PBE gives In$_{2}$ScYN$_{4}$ (No. 47) a V/N of 13.3 Å³/atom.
SevenNet-l3i5+D3(BJ) (machine-learned potential) predicts that cubic potassium bismuthide (+2% axial strain in the [110] direction) (remark: without LO-TO splitting) has an ω$_{max}$(Γ) of 116 1/cm.
rVV10 gives PbZrO3 (P4mm) (remark: doubtful) a crystal density of 7.644 g/cc and a c of 4.301 angstrom. Experiment gives PbZrO3 (Pbam) a density of 8.3 g/cm³.
PBE predicts that Cr$_{2}$PI (No. 31) (-1% axial strain in the [001] direction) has a near-Fermi-level density of states (DOS, window half-width ≈ 0.2 eV) of 0.676 states/eV per atom, a maximum spin magnetic moment on a single atom of 3.082 Bohr magnetons, a total energy per atom referenced to zero strain of 0.381 meV/atom and a uniaxial stress (tension positive) of -0.599 GPa.
PET-OMat-S (machine-learned potential) predicts that RhIr$_{3}$Mn$_{4}$Si$_{4}$ (No. 6) has a lowest zone-centre optic mode frequency (negative when imaginary) of 89.31 1/cm.
optB88-vdW gives TaSSe (No. 186) a near-Fermi-level density of states (DOS, window half-width ≈ 0.2 eV) of 0.824 states/eV per atom.
PET-OMAD-S (machine-learned potential) predicts that GaInPSb (No. 160) (biaxial ε$_{∥}$ = -0.5%, (0001) plane) has a lowest zone-centre optic mode frequency (negative when imaginary) of 30.94 1/cm.
PBEsol predicts that Fe$_{2}$BaP$_{2}$Br$_{2}$ (No. 12) has a magnetic moment per atom of 0.38 Bohr magnetons per atom.
rev-vdW-DF2 predicts that WZrS$_{2}$ (No. 25) has a V/N of 16.0 Å³/atom.
Stillinger-Weber (force field) predicts that Zn$_{5}$HgS$_{6}$ (No. 156) has an elastic stiffness c44 of 20.97 GPa, a Hill-averaged Poisson ratio of 0.367, a polycrystalline longitudinal sound velocity of 4.736 km s⁻¹, a polycrystalline transverse sound velocity of 2.171 km s⁻¹ and an elastic Debye temperature θ$_{D}$ of 265.7 K.
AM05 predicts that PbFe$_{2}$ (No. 194) has a near-Fermi-level density of states (DOS, window half-width ≈ 0.2 eV) of 0.998 states/eV per atom, an electron spin polarization in an energy window around E$_{F}$ of -64.85 % and a maximum spin magnetic moment on a single atom of 2.630 Bohr magnetons.
optB86b-vdW predicts that TiTaVSi6 (P2) (+2% biaxial strain in the (100) plane) has a near-Fermi-level density of states (DOS, window half-width ≈ 0.2 eV) of 0.320 states/eV per atom.